DFT-r2SCAN run on V2NiSe4, (010)-cut slab, ~8 Å thick finished: E_vac − EF = 4.99 eV